[PBEsol on HSE06 geometries] w-aluminum nitride, pair made of a Ga atom occupying an Al lattice site and the Al vacancy, charge -2, spin 1/2, about Cs symmetry, nucleus: N with 3 Al at 1.79 to 1.80 Å, 3.48 Å from the atom with the most spin, mean of 2 alike: ¹⁴N isotropic hyperfine coupling constant = 2.63 MHz, ¹⁴N dipolar HFCC A_dip (A∥ = A_iso + 2A_dip) = 3.50 MHz, ¹⁴N NQCC = -0.35 MHz, site spin magnetisation (Voronoi-cell integration) = 0.077 electrons
[PBEsol on HSE06 geometries] wurtzite gallium(III) nitride in P6_3mc, #186, pair made of an Al atom occupying a Ga lattice site and a Li atom occupying a Ga lattice site, charge -1, spin 1/2, about C1 symmetry, nucleus: N with 4 Ga at 1.95 to 1.96 Å, 2.99 Å from the atom with the most spin, the higher in isotropic coupling's size of 2 such: ¹⁴N isotropic hyperfine coupling constant = 3.12 MHz, ¹⁴N dipolar HFCC A_dip (A∥ = A_iso + 2A_dip) = 2.61 MHz, ¹⁴N NQCC = 0.23 MHz, site spin magnetisation (Voronoi-cell integration) = 0.049 electrons
[DD-PBE0 on HSE06 geometries] h-boron nitride, pair made of a B-on-N antisite defect and a N-on-B antisite defect, at the measured lattice, charge -1, spin 1/2, about C1 symmetry, nucleus: N with 2 B at 1.38 to 1.45 Å and 1 N at 1.42 Å, part of the defect, 2.61 Å from the atom with the most spin (remark: this charge is never the stable one): ¹⁴N isotropic hyperfine coupling constant = 0.20 MHz, ¹⁴N dipolar HFCC A_dip (A∥ = A_iso + 2A_dip) = 2.27 MHz, ¹⁴N NQCC = 5.52 MHz, site spin magnetisation (Voronoi-cell integration) = 0.041 electrons